Computed values

AlN(0001) with three F for every four top Al atoms and adsorbed HF, coverage 1.00 per nm², intact / r²SCAN+rVV10 (remark: partly dissociated, with a bond stretched by over 18%; the slab has an unscreened polarization field; a bond of the surface opens) / net Bader charge on the adsorbate -0.08 e / vacuum level shift on adsorption 0.59 eV
H2* on N(CH3)2-precovered Mo(110), 4.5 N(CH3)2 nm⁻², 1.12 nm² cell / rev-vdW-DF2 (remark: it may split as it lands) / net Bader charge on the adsorbate 0.00 e / work function change on adsorption -0.01 eV / highest harmonic wavenumber of the adsorbate 4279 cm-1
Hf(NMe2)4 adsorbed on diamond(100)-(2×1), with one H on each dimer atom, coverage 0.99 per nm², intact / r²SCAN+rVV10 / net Bader charge on the adsorbate -0.01 e / vacuum level shift on adsorption 0.00 eV
SiH2Br adsorbed on W(110) / rev-vdW-DF2 / net Bader charge on the adsorbate -0.56 e / work function change on adsorption (one adsorbate per 1.14 nm²) 0.10 eV / highest harmonic wavenumber of the adsorbate 1549 cm-1
PF3 adsorbate on the (101) surface of α-cristobalite SiO2 with a single silanol coverage of 4.9 per nm², coverage 0.61 per nm², intact / r²SCAN+rVV10 / net Bader charge on the adsorbate -0.01 e / vacuum level shift on adsorption -0.16 eV
SiF adsorbed on the Co/Si termination of CoSi(100) / rev-vdW-DF2 / net Bader charge on the adsorbate 0.22 e / work function change on adsorption (one adsorbate per 1.17 nm²) 0.20 eV / highest harmonic wavenumber of the adsorbate 853 cm-1
ZrCp(NMe2)3 adsorbed on bare Ir(111), coverage 0.98 per nm², intact / r²SCAN+rVV10 (remark: at best metastable, as a reacted form is lower in r2SCAN+rVV10) / net Bader charge on the adsorbate 0.34 e / work function change on adsorption -2.26 eV
boron adatom on the aluminum-terminated Al3Ta(110) surface / rev-vdW-DF2 / net Bader charge on the adsorbate -2.13 e / work function change on adsorption (one adsorbate per 1.4 nm²) 0.13 eV / highest harmonic wavenumber of the adsorbate 492 cm-1
HfBr4 on Ru(0001) precovered with 0.25 ML O in hcp sites, (2×2) cell, coverage 0.99 per nm², intact / r²SCAN+rVV10 (remark: partly dissociated, with a bond stretched by over 18%; a bond of the surface opens) / net Bader charge on the adsorbate 0.23 e / work function change on adsorption 0.05 eV
CCN adsorbed on Si-terminated NbSi2(10-12) / rev-vdW-DF2 (remark: the surface itself rearranges) / net Bader charge on the adsorbate -2.86 e / work function change on adsorption (one adsorbate per 1.53 nm²) -0.12 eV / highest harmonic wavenumber of the adsorbate 1277 cm-1
ZnEt2 adsorbed on hydroxylated α-Al2O3(0001), with 15.3 bridging OH per nm², coverage 0.73 per nm², intact / r²SCAN+rVV10 / net Bader charge on the adsorbate -0.03 e / vacuum level shift on adsorption 0.50 eV
SiH2F adsorbed on Rh(111) / rev-vdW-DF2 (remark: some starts fell apart, so it may be short-lived) / net Bader charge on the adsorbate 0.28 e / work function change on adsorption (one adsorbate per 1.01 nm²) 0.10 eV / highest harmonic wavenumber of the adsorbate 2108 cm-1
AlHMe2 adsorbed on hydroxylated monoclinic ZrO2(-111), with 4.5 bridging OH per nm², coverage 0.75 per nm², intact / r²SCAN+rVV10 (remark: a bond of the surface opens) / net Bader charge on the adsorbate 0.23 e / vacuum level shift on adsorption 0.51 eV
COH surface species on NiSi(010) with Ni and Si in the outermost layer (axis lengths b < a < c) / rev-vdW-DF2 / net Bader charge on the adsorbate -1.32 e / work function change on adsorption (one adsorbate per 1.16 nm²) -0.20 eV / highest harmonic wavenumber of the adsorbate 3550 cm-1
CHNH2 adsorbed on Ni-terminated δ-Ni2Si(100) (axes b < a < c) / rev-vdW-DF2 / net Bader charge on the adsorbate -0.58 e / work function change on adsorption (one adsorbate per 1.05 nm²) -0.84 eV / highest harmonic wavenumber of the adsorbate 3456 cm-1
Al(CH3)3Cl adsorbed on the Al/Co termination of CoAl(110) / rev-vdW-DF2 (remark: some starts fell apart, so it may be short-lived) / net Bader charge on the adsorbate -0.54 e / work function change on adsorption (one adsorbate per 0.91 nm²) 0.16 eV / highest harmonic wavenumber of the adsorbate 3084 cm-1
CCC adsorbed on Al-terminated θ-CuAl2(001) / rev-vdW-DF2 (remark: the surface itself rearranges) / net Bader charge on the adsorbate -2.83 e / work function change on adsorption (one adsorbate per 1.46 nm²) 0.41 eV / highest harmonic wavenumber of the adsorbate 1695 cm-1
atomic F adsorbed on GaN(0001), with three F for every four top Ga atoms, coverage 0.95 per nm² / r²SCAN+rVV10 (remark: a self-trapped state could be lower; the gap nearly closes, so it's sensitive to the cell and method; the slab has an unscreened polarization field; a bond of the surface opens) / net Bader charge on the adsorbate -0.77 e / vacuum level shift on adsorption -0.39 eV / magnitude of the adsorbate's Hirshfeld spin moment 0.00 μB
atomic H adsorbed on β-Si3N4(0001) with 6.0 Cl and 6.0 NH per nm², coverage 0.67 per nm² / r²SCAN+rVV10 / net Bader charge on the adsorbate -0.01 e / vacuum level shift on adsorption 0.01 eV / magnitude of the adsorbate's Hirshfeld spin moment 0.75 μB
SiMe3(OMe) adsorbed on bare C54-TiSi2(001), coverage 0.64 per nm², intact / r²SCAN+rVV10 (remark: the thin slab distorts; the surface is metastable, as it has a lower form; at best metastable, as a reacted form is lower in r2SCAN+rVV10; a bond of the surface opens) / net Bader charge on the adsorbate -0.05 e / work function change on adsorption -0.67 eV
SiMe3(NHSiMe3) adsorbed on hydroxylated monoclinic HfO2(-111), with 2.3 terminal OH and 2.3 bridging OH per nm², coverage 0.76 per nm², intact / r²SCAN+rVV10 / net Bader charge on the adsorbate 0.08 e / vacuum level shift on adsorption -0.64 eV
Mo(PF3)4 adsorbed on Mo/Si-terminated tetragonal MoSi2(110) / rev-vdW-DF2 / net Bader charge on the adsorbate -0.64 e / work function change on adsorption (one adsorbate per 1.61 nm²) 0.61 eV / highest harmonic wavenumber of the adsorbate 850 cm-1
NF3 adsorbed on H-terminated Ge(100)-(2×1) with one H per dimer atom, coverage 0.78 per nm², intact / r²SCAN+rVV10 (remark: at best metastable, as a reacted form is lower in r2SCAN+rVV10) / net Bader charge on the adsorbate -0.04 e / vacuum level shift on adsorption -0.03 eV
Cu(111) with adsorbed HCl and no other surface species or termination layer, coverage 1.14 per nm², intact / r²SCAN+rVV10 / net Bader charge on the adsorbate -0.01 e / work function change on adsorption -0.13 eV